Simulation summary

pentalithium gallate (P2/m) by r2SCAN meta-GGA (remark: doubtful) → directionally averaged hole effective mass (harmonic mean) 1.527 m0